When Ba2SrIn2As4 (C2/m) is calculated with r2SCAN+rVV10, the rms displacement at 298 K (Ba, a) is 0.115 Å, the rms displacement at 298 K (Ba, b) is 0.115 Å, the rms displacement at 298 K (Ba, c) is 0.114 Å, the rms displacement at 298 K (Sr, a) is 0.106 Å, the rms displacement at 298 K (Sr, b) is 0.097 Å and the rms displacement at 298 K (Sr, c) is 0.105 Å.
We ran r²SCAN on HgCd(SCN)₄ (cadmium mercury tetrathiocyanate) (I4̄) and found that its rms displacement at 298 K (Hg, c) is 0.225 Å, its rms displacement at 298 K (Hg, perpendicular to c) is 0.183 Å, its rms displacement at 298 K (Cd, c) is 0.242 Å, its rms displacement at 298 K (Cd, perpendicular to c) is 0.185 Å, its rms displacement at 298 K (C, c) is 0.215 Å and its rms displacement at 298 K (C, perpendicular to c) is 0.186 Å.